Computed values

With r2SCAN on HSE06 geometries, we obtain for W substituting for Ga in hexagonal GaN (charge +1, spin 1, about C3v symmetry, nucleus: W with 4 N at 1.98 to 2.03 Å, part of the defect and with the most spin) (remark: transition-metal guests' couplings missed their lab check; the orbital term is left out, and may be large; the isotropic part lacks core polarization; in a test radical the isotropic part was over 25% off the all-electron value) an anisotropic ¹⁸³W hyperfine coupling constant b (A∥ = a + 2b) of 4.35 MHz.
Calculations on a complex of W substituting for Hf and Ca substituting for Hf in monoclinic HfO2 (charge +1, spin 1/2, about C1 symmetry, nucleus: W with 7 O at 1.81 to 2.30 Å, part of the defect, 3.76 Å from the atom with the most spin) with DD-PBE0 on HSE06 geometries (remark: transition-metal guests' couplings missed their lab check; this charge is never the stable one; the isotropic part lacks core polarization) yield an anisotropic ¹⁸³W hyperfine coupling constant b (A∥ = a + 2b) of -0.07 MHz.
Calculations on a complex of W substituting for Hf and Al substituting for Zr in ordered Hf0.5Zr0.5O2 (Pc, No. 7) (polar orthorhombic phase, Hf and Zr in alternate (001) planes, charge 0, spin 1/2, about C1 symmetry, nucleus: W with 7 O at 1.91 to 2.25 Å, part of the defect and with the most spin) with PBEsol on HSE06 geometries (remark: transition-metal guests' couplings missed their lab check; the orbital term is left out, and may be large; the isotropic part lacks core polarization) yield an anisotropic ¹⁸³W hyperfine coupling constant b (A∥ = a + 2b) of -32.8 MHz.
Calculations on W on Ga's site in InGaZnO4 (P2/m) (Ga and Zn ordered in rows, charge +1, spin 1, about Cs symmetry, nucleus: W with 5 O at 1.88 to 2.14 Å, part of the defect and with the most spin) with HSE06 hybrid DFT (remark: transition-metal guests' couplings missed their lab check; the orbital term is left out, and may be large; the isotropic part lacks core polarization; in a test radical the isotropic part was over 25% off the all-electron value) yield an anisotropic ¹⁸³W hyperfine coupling constant b (A∥ = a + 2b) of 16.1 MHz.
Calculations on W substituting for Zr in monoclinic ZrO2 (P2_1/c, No. 14) (charge +1, spin 1/2, about C1 symmetry, nucleus: W with 7 O at 1.91 to 2.24 Å, part of the defect and with the most spin) with HSE06 hybrid DFT (remark: transition-metal guests' couplings missed their lab check; the orbital term is left out, and may be large; the isotropic part lacks core polarization; in a test radical the isotropic part was over 25% off the all-electron value) yield an anisotropic ¹⁸³W hyperfine coupling constant b (A∥ = a + 2b) of 36.0 MHz.